Relaxed structures from a DFT study of interstitial Na at the Te core of the 30° Shockley partial in ZnTe (F-43m)

They can include metastable forms and reference structures, such as a clean host or a free molecule. Learned potentials proposed many of the starting structures, and made any amorphous part.

The defect in the dipole's cell (NaTe288Zn288, charge +3), relaxed in r2SCAN:
577
Lattice="23.1802 -21.2111 1.0321 21.8721 21.2111 -1.1864 0 0 17.2967" pbc="T T T"
Zn 29.388 11.046 -0.559
Te 11.883 10.128 -0.519
Te 26.908 10.154 -0.451
Te 29.381 13.678 -0.536
Zn 26.938 7.517 -0.42
Te 19.417 10.14 -0.372
Zn 14.393 11.006 -0.425
Zn 21.913 11.022 -0.382
Te 14.41 13.669 -0.431
Te 21.911 13.671 -0.367
Zn 16.922 14.543 -0.368
Zn 24.402 14.559 -0.412
Zn 24.539 3.977 -0.253
Te 16.954 6.613 -0.348
Te 24.464 6.617 -0.346
Zn 19.454 7.492 -0.328
Te 24.435 17.209 -0.341
Zn 19.487 18.101 -0.29
Te 22.069 3.081 -0.217
Zn 17.04 3.97 -0.249
Zn 22.249 0.441 -0.062
Zn 29.674 0.501 -0.063
Te 27.244 -0.46 -0.041
Zn 14.842 0.451 0.003
Te 24.939 -3.981 0.132
Zn 19.91 -3.088 0.102
Zn 27.434 -3.112 0.167
Te 12.394 -0.481 0.159
Te 30.057 -7.509 0.319
Te 32.577 -3.92 0.292
Zn 12.459 -3.127 0.285
Zn 32.561 -6.612 0.399
Zn 10.01 -6.702 0.523
Te 10.006 -4.072 0.579
Zn 35.114 -3.136 0.649
Te 40.154 -4.009 0.731
Zn 5.049 -3.105 0.768
Te 42.815 -0.451 0.861
Te 5.176 -0.446 0.913
Te 35.357 -0.446 0.927
Zn 40.351 0.466 0.931
Zn 2.712 0.472 1.014
Te 40.555 3.108 1.164
Zn 5.514 3.981 1.323
Zn 35.693 4.101 1.311
Te 35.68 6.712 1.37
Zn 33.165 0.732 1.532
Te 33.186 3.291 1.585
Zn 8.111 7.459 1.597
Zn 30.659 7.567 1.59
Te 30.654 10.188 1.585
Zn 28.121 14.518 1.642
Te 10.699 2.978 1.729
Te 13.163 6.576 1.738
Te 28.2 6.641 1.737
Te 15.65 10.127 1.747
Zn 25.649 11.017 1.719
Te 25.634 13.658 1.737
Zn 13.22 3.918 1.835
Zn 28.238 4.01 1.822
Te 20.719 6.615 1.84
Zn 15.672 7.471 1.801
Zn 23.206 7.496 1.815
Te 23.163 10.138 1.778
Zn 18.155 11.008 1.787
Te 18.163 13.663 1.795
Zn 20.663 14.549 1.799
Zn 23.194 18.106 1.83
Te 18.327 3.088 1.927
Te 25.794 3.081 1.918
Zn 20.811 3.973 1.933
Te 20.701 17.201 1.866
Te 16.109 -0.456 2.148
Te 23.507 -0.454 2.121
Te 30.972 -0.444 2.128
Zn 25.974 0.443 2.1
Zn 18.568 0.453 2.111
Te 26.165 -18.103 2.298
Zn 21.187 -17.199 2.301
Te 21.172 -3.971 2.276
Zn 16.205 -3.1 2.311
Zn 23.664 -3.099 2.277
Zn 11.122 0.421 2.314
Te 21.252 -14.556 2.383
Zn 23.757 -13.675 2.38
Te 23.775 -11.027 2.405
Zn 26.283 -10.164 2.444
Zn 18.784 -10.131 2.419
Te 18.747 -7.49 2.392
Te 26.27 -7.508 2.401
Zn 21.243 -6.617 2.363
Te 13.736 -4.018 2.414
Te 28.733 -3.978 2.358
Zn 31.239 -3.122 2.403
Te 28.765 -14.586 2.454
Zn 16.308 -13.637 2.456
Te 16.286 -11.005 2.482
Zn 13.768 -6.659 2.487
Zn 28.775 -6.645 2.462
Te 31.308 -11.084 2.569
Zn 11.293 -10.212 2.619
Te 11.296 -7.591 2.625
Te 33.819 -7.508 2.585
Zn 33.807 -10.183 2.654
Zn 36.336 -6.664 2.756
Te 36.384 -3.993 2.814
Zn 8.745 -3.296 2.778
Te 6.242 -4.054 2.901
Zn 38.916 -3.119 2.896
Zn 44.025 0.47 3.047
Te 39.083 -0.456 3.078
Te 1.431 -0.447 3.133
Zn 6.294 0.486 3.124
Zn 36.654 0.514 3.111
Zn 39.352 4.029 3.34
Te 8.711 -0.649 3.358
Te 36.849 3.135 3.45
Te 6.794 3.069 3.494
Zn 34.437 7.556 3.561
Te 31.931 6.726 3.737
Zn 9.38 3.867 3.816
Zn 31.892 4.121 3.769
Te 9.375 6.537 3.784
Te 11.881 10.125 3.802
Zn 29.387 11.027 3.763
Te 29.381 13.657 3.783
Zn 11.885 7.456 3.875
Zn 26.938 7.51 3.905
Te 26.906 10.145 3.872
Zn 14.39 11.004 3.898
Zn 21.911 11.017 3.942
Te 14.406 13.667 3.892
Zn 24.393 14.545 3.909
Te 14.557 3.077 4.025
Te 29.496 3.117 3.991
Te 16.957 6.615 3.975
Te 24.464 6.615 3.98
Zn 19.456 7.492 3.995
Te 19.415 10.138 3.952
Te 21.903 13.664 3.955
Zn 16.916 14.541 3.956
Te 24.407 17.193 3.974
Zn 19.471 18.1 4.038
Te 22.071 3.082 4.109
Zn 17.054 3.972 4.068
Zn 24.541 3.976 4.072
Te 27.242 -0.46 4.286
Te 19.792 -0.445 4.296
Zn 22.263 0.443 4.275
Zn 14.905 0.461 4.29
Zn 29.674 0.499 4.263
Zn 19.927 -3.088 4.435
Te 12.472 -0.513 4.39
Te 22.402 -18.1 4.459
Zn 24.914 -17.201 4.459
Te 24.995 -14.558 4.545
Te 22.498 -7.495 4.534
Te 17.445 -3.977 4.481
Te 24.937 -3.979 4.459
Zn 27.433 -3.112 4.493
Te 17.518 -14.544 4.608
Zn 20.019 -13.661 4.553
Zn 27.512 -13.701 4.613
Te 20.021 -11.017 4.58
Te 27.541 -11.045 4.618
Zn 22.523 -10.143 4.564
Te 15.016 -7.51 4.647
Te 30.056 -7.51 4.644
Zn 17.504 -6.62 4.561
Zn 24.999 -6.632 4.551
Te 32.577 -3.92 4.617
Zn 12.503 -3.165 4.578
Zn 30.053 -10.182 4.712
Zn 15.042 -10.146 4.661
Zn 32.56 -6.612 4.723
Te 12.551 -11.035 4.775
Zn 10.035 -6.825 4.806
Te 10.083 -4.206 4.805
Zn 35.114 -3.135 4.975
Te 40.143 -4.012 5.056
Zn 5.017 -3.138 5.079
Te 5.02 -0.472 5.204
Te 42.784 -0.452 5.198
Te 35.361 -0.446 5.255
Zn 2.59 0.498 5.325
Zn 40.327 0.467 5.261
Te 40.545 3.109 5.49
Zn 35.694 4.101 5.643
Zn 5.529 3.953 5.656
Te 35.68 6.713 5.712
Zn 33.17 0.731 5.867
Te 33.186 3.29 5.914
Zn 8.112 7.448 5.92
Zn 30.661 7.567 5.915
Te 30.656 10.188 5.912
Te 10.758 3.022 6.037
Zn 25.653 11.022 6.041
Zn 28.129 14.538 5.956
Zn 28.239 4.011 6.149
Te 13.178 6.601 6.057
Te 28.201 6.641 6.063
Zn 15.686 7.485 6.123
Zn 23.207 7.498 6.14
Te 15.655 10.137 6.07
Te 23.166 10.141 6.101
Zn 18.16 11.013 6.111
Te 18.162 13.665 6.119
Te 25.642 13.665 6.054
Zn 20.662 14.548 6.123
Te 8.773 -0.657 6.248
Te 25.794 3.082 6.245
Zn 13.263 3.954 6.154
Te 20.72 6.615 6.165
Te 20.695 17.199 6.189
Zn 23.185 18.101 6.151
Te 18.324 3.089 6.253
Zn 20.81 3.973 6.258
Zn 25.976 0.444 6.431
Zn 18.547 0.454 6.445
Te 23.509 -0.453 6.459
Te 16.08 -0.448 6.485
Te 30.973 -0.444 6.453
Zn 11.203 0.439 6.47
Te 26.156 -18.097 6.621
Zn 21.175 -17.194 6.629
Te 21.174 -3.97 6.614
Zn 16.203 -3.092 6.637
Zn 23.665 -3.098 6.607
Te 21.247 -14.552 6.709
Zn 23.751 -13.671 6.708
Te 23.773 -11.024 6.73
Te 18.748 -7.488 6.73
Te 26.27 -7.506 6.725
Zn 21.244 -6.616 6.694
Te 13.732 -4.007 6.747
Te 28.733 -3.978 6.682
Zn 31.239 -3.122 6.728
Te 28.766 -14.607 6.781
Zn 16.308 -13.635 6.788
Te 16.286 -11.003 6.821
Zn 26.281 -10.162 6.769
Zn 18.784 -10.13 6.75
Zn 13.764 -6.649 6.815
Zn 28.775 -6.645 6.786
Te 31.307 -11.092 6.891
Te 33.818 -7.511 6.909
Zn 8.771 -3.289 6.881
Zn 11.294 -10.206 6.959
Zn 33.806 -10.187 6.977
Te 11.294 -7.584 6.968
Zn 36.335 -6.665 7.081
Te 36.384 -3.994 7.14
Te 6.265 -4.029 7.198
Zn 38.916 -3.12 7.226
Zn 6.362 0.46 7.284
Te 39.086 -0.457 7.417
Zn 36.656 0.511 7.444
Zn 43.999 0.473 7.38
Te 1.396 -0.453 7.465
Zn 39.352 4.028 7.67
Te 6.852 3.02 7.801
Te 36.851 3.132 7.78
Zn 34.432 7.578 7.897
Zn 9.425 3.861 8.14
Zn 31.893 4.128 8.096
Te 9.383 6.534 8.103
Te 31.931 6.734 8.065
Te 11.883 10.129 8.126
Zn 29.389 11.048 8.083
Te 29.382 13.681 8.099
Zn 11.889 7.462 8.198
Zn 26.938 7.518 8.229
Te 26.909 10.155 8.196
Zn 14.393 11.008 8.223
Te 14.409 13.67 8.218
Zn 24.399 14.552 8.225
Te 29.498 3.121 8.318
Te 16.958 6.616 8.299
Te 24.464 6.618 8.305
Zn 19.457 7.492 8.319
Te 19.418 10.14 8.276
Zn 21.914 11.02 8.266
Te 21.909 13.668 8.276
Zn 16.921 14.543 8.283
Te 24.424 17.2 8.284
Te 14.549 3.084 8.351
Te 22.066 3.083 8.436
Zn 17.047 3.971 8.394
Zn 24.538 3.978 8.398
Zn 19.483 18.1 8.369
Te 27.247 -0.458 8.613
Te 19.767 -0.443 8.632
Zn 22.245 0.443 8.604
Zn 14.793 0.453 8.601
Zn 29.677 0.502 8.589
Te 12.328 -0.468 8.683
Te 22.397 -18.099 8.781
Zn 24.91 -17.198 8.783
Te 17.424 -3.966 8.819
Te 24.94 -3.979 8.786
Zn 19.912 -3.086 8.766
Zn 27.436 -3.111 8.819
Te 24.994 -14.557 8.869
Te 17.521 -14.546 8.937
Zn 20.02 -13.662 8.882
Zn 27.514 -13.705 8.933
Te 20.025 -11.018 8.908
Te 27.542 -11.049 8.939
Zn 22.525 -10.144 8.892
Te 22.501 -7.496 8.861
Zn 17.493 -6.61 8.892
Zn 25.002 -6.632 8.876
Te 32.577 -3.922 8.941
Zn 12.458 -3.113 8.877
Zn 30.055 -10.185 9.034
Zn 15.035 -10.129 8.993
Te 15.001 -7.49 8.986
Te 30.057 -7.513 8.967
Zn 32.56 -6.614 9.047
Te 12.541 -11.008 9.124
Zn 10.011 -6.705 9.106
Te 10.009 -4.073 9.053
Zn 35.114 -3.138 9.301
Te 40.152 -4.01 9.384
Zn 5.032 -3.111 9.385
Te 5.09 -0.452 9.438
Te 42.806 -0.453 9.55
Te 35.359 -0.448 9.583
Zn 2.648 0.485 9.603
Zn 40.345 0.463 9.6
Te 40.552 3.106 9.816
Zn 5.546 3.935 9.949
Zn 35.695 4.104 9.969
Te 35.682 6.716 10.036
Zn 33.171 0.734 10.194
Te 33.188 3.293 10.239
Zn 8.117 7.447 10.238
Zn 30.661 7.587 10.24
Te 30.652 10.213 10.236
Zn 28.121 14.546 10.272
Te 10.752 3.034 10.373
Te 13.178 6.608 10.383
Te 28.203 6.651 10.387
Zn 15.687 7.488 10.447
Te 15.659 10.14 10.395
Te 23.165 10.141 10.426
Zn 18.164 11.017 10.435
Zn 25.651 11.026 10.365
Te 18.173 13.67 10.443
Te 25.638 13.669 10.376
Zn 20.675 14.555 10.448
Te 8.643 -0.598 10.471
Zn 13.25 3.96 10.479
Zn 28.239 4.019 10.472
Te 20.716 6.612 10.49
Zn 23.203 7.497 10.465
Te 20.724 17.207 10.515
Zn 23.225 18.105 10.475
Te 18.31 3.087 10.581
Te 25.795 3.085 10.569
Zn 20.8 3.968 10.584
Te 23.508 -0.452 10.779
Te 15.991 -0.437 10.809
Te 30.975 -0.443 10.778
Zn 11.018 0.419 10.812
Zn 18.482 0.448 10.768
Zn 25.975 0.447 10.753
Te 26.172 -18.103 10.93
Te 21.172 -3.971 10.936
Zn 23.664 -3.098 10.931
Zn 21.183 -17.199 10.956
Te 21.252 -14.556 11.035
Zn 23.755 -13.674 11.035
Te 26.273 -7.508 11.049
Zn 21.244 -6.616 11.018
Te 28.736 -3.979 11.007
Zn 16.152 -3.079 10.965
Te 28.775 -14.619 11.091
Zn 16.31 -13.633 11.112
Te 16.288 -11 11.142
Te 23.777 -11.027 11.055
Zn 26.284 -10.163 11.09
Zn 18.785 -10.129 11.074
Te 18.748 -7.487 11.051
Zn 13.733 -6.605 11.142
Zn 28.777 -6.646 11.11
Te 13.663 -3.96 11.075
Zn 31.241 -3.122 11.052
Te 31.31 -11.093 11.214
Te 33.819 -7.51 11.234
Zn 8.72 -3.142 11.168
Zn 33.808 -10.186 11.302
Zn 11.27 -10.12 11.288
Te 11.239 -7.478 11.301
Zn 36.337 -6.664 11.406
Te 6.256 -4.025 11.51
Te 36.387 -3.993 11.465
Zn 6.45 0.471 11.544
Zn 38.92 -3.122 11.552
Te 39.088 -0.459 11.744
Zn 44.082 0.462 11.714
Te 1.505 -0.448 11.796
Zn 36.658 0.51 11.767
Zn 39.357 4.025 11.993
Te 6.833 3.052 12.131
Te 36.855 3.13 12.101
Zn 34.428 7.593 12.21
Zn 9.396 3.884 12.45
Zn 31.893 4.134 12.418
Te 9.383 6.55 12.434
Te 31.93 6.74 12.386
Zn 29.389 11.065 12.411
Te 29.363 13.703 12.431
Zn 11.892 7.465 12.526
Te 11.886 10.132 12.452
Te 26.91 10.164 12.521
Zn 14.395 11.009 12.548
Te 14.413 13.672 12.542
Te 29.499 3.123 12.639
Te 16.953 6.613 12.625
Te 24.465 6.621 12.628
Zn 19.453 7.492 12.645
Zn 26.939 7.525 12.553
Te 19.42 10.141 12.601
Zn 21.916 11.025 12.591
Te 21.92 13.675 12.603
Zn 16.925 14.545 12.606
Zn 24.413 14.562 12.556
Te 24.457 17.214 12.62
Te 14.528 3.087 12.682
Zn 17.035 3.966 12.724
Zn 24.536 3.979 12.721
Zn 19.496 18.099 12.689
Te 22.064 3.082 12.758
Te 27.247 -0.458 12.933
Te 19.755 -0.444 12.934
Zn 22.236 0.442 12.918
Zn 29.677 0.504 12.911
Zn 14.719 0.46 12.953
Te 22.419 -18.104 13.103
Zn 24.932 -17.209 13.101
Te 17.41 -3.965 13.126
Te 24.942 -3.981 13.107
Zn 19.9 -3.087 13.082
Zn 27.437 -3.111 13.141
Te 12.201 -0.437 13.078
Te 25.004 -14.564 13.191
Zn 20.024 -13.663 13.206
Zn 27.521 -13.705 13.243
Te 20.028 -11.02 13.23
Zn 22.528 -10.145 13.215
Te 22.504 -7.498 13.183
Zn 17.487 -6.609 13.208
Zn 25.004 -6.633 13.199
Zn 12.394 -3.086 13.231
Te 17.525 -14.548 13.258
Te 27.545 -11.049 13.258
Zn 15.033 -10.122 13.308
Te 14.992 -7.483 13.291
Te 30.059 -7.513 13.291
Te 32.578 -3.922 13.265
Te 12.535 -10.989 13.425
Zn 30.057 -10.185 13.357
Zn 32.561 -6.614 13.371
Na 8.734 -0.76 13.449
Zn 9.958 -6.6 13.465
Te 9.891 -3.918 13.462
Zn 35.114 -3.138 13.624
Te 40.161 -4.008 13.706
Zn 5.077 -3.108 13.721
Te 5.304 -0.445 13.809
Te 42.827 -0.454 13.858
Te 35.356 -0.448 13.904
Zn 2.786 0.47 13.946
Zn 40.361 0.464 13.916
Te 40.561 3.106 14.138
Zn 5.538 3.973 14.276
Zn 35.694 4.103 14.285
Te 35.682 6.715 14.344
Zn 33.167 0.734 14.51
Te 33.187 3.293 14.559
Zn 8.117 7.458 14.57
Zn 30.661 7.586 14.562
Te 30.651 10.211 14.557
Zn 28.124 14.551 14.622
Te 10.714 3.016 14.711
Te 13.169 6.595 14.712
Te 28.203 6.651 14.709
Te 15.656 10.135 14.719
Zn 25.652 11.028 14.693
Te 25.641 13.672 14.711
Zn 13.228 3.943 14.814
Zn 28.239 4.018 14.794
Te 20.716 6.613 14.814
Zn 15.679 7.48 14.773
Zn 23.203 7.498 14.788
Te 23.166 10.143 14.751
Zn 18.161 11.015 14.759
Te 18.173 13.669 14.767
Zn 20.675 14.555 14.771
Te 20.728 17.208 14.838
Zn 23.229 18.11 14.801
Te 18.31 3.086 14.904
Te 25.796 3.084 14.89
Zn 20.8 3.969 14.907
Te 23.508 -0.454 15.091
Te 16.006 -0.444 15.109
Te 30.973 -0.443 15.101
Zn 18.492 0.446 15.074
Zn 25.975 0.446 15.072
Te 21.171 -3.972 15.249
Zn 23.663 -3.099 15.25
Te 26.19 -18.107 15.256
Zn 21.194 -17.203 15.276
Zn 21.243 -6.617 15.337
Te 28.735 -3.979 15.33
Zn 16.148 -3.088 15.279
Zn 11.036 0.44 15.349
Te 21.256 -14.56 15.357
Te 28.774 -14.59 15.415
Zn 23.76 -13.677 15.356
Zn 16.31 -13.634 15.429
Te 23.779 -11.029 15.378
Zn 26.286 -10.166 15.412
Zn 18.786 -10.13 15.393
Te 18.748 -7.489 15.364
Te 26.273 -7.509 15.372
Zn 28.777 -6.646 15.433
Te 13.66 -3.973 15.382
Zn 31.241 -3.122 15.376
Te 31.311 -11.084 15.541
Te 16.288 -11.002 15.454
Zn 13.734 -6.616 15.456
Zn 33.81 -10.183 15.628
Zn 11.268 -10.122 15.592
Te 11.237 -7.48 15.598
Te 33.821 -7.508 15.559
Zn 36.339 -6.663 15.73
Te 36.388 -3.993 15.787
Zn 8.731 -3.126 15.797
Te 6.259 -4.019 15.878
Zn 38.921 -3.121 15.87
Zn 44.098 0.461 16.019
Te 39.088 -0.458 16.055
Te 1.53 -0.444 16.101
Zn 6.453 0.477 16.07
Zn 36.657 0.512 16.084
Zn 39.358 4.026 16.313
Te 8.812 -0.564 16.42
Te 36.854 3.133 16.42
Te 6.787 3.09 16.464
Zn 34.431 7.574 16.521
Zn 31.891 4.128 16.739
Te 31.93 6.733 16.706
Zn 9.352 3.875 16.779
Te 9.377 6.546 16.763
Zn 11.886 7.46 16.853
Te 14.54 3.074 17.007
Te 29.497 3.12 16.962
Te 19.772 -0.445 17.242
Te 22.422 -18.105 17.428
Zn 24.934 -17.213 17.426
Te 17.423 -3.973 17.434
Te 25.004 -14.567 17.514
Zn 20.023 -13.663 17.525
Zn 22.526 -10.145 17.536
Te 22.501 -7.497 17.504
Zn 17.493 -6.616 17.524
Zn 25.002 -6.634 17.521
Te 17.523 -14.547 17.578
Zn 27.518 -13.699 17.574
Te 20.026 -11.02 17.551
Te 27.543 -11.044 17.586
Zn 15.037 -10.137 17.624
Te 15.001 -7.499 17.6
Te 12.541 -11.012 17.722
Zn 30.055 -10.181 17.683
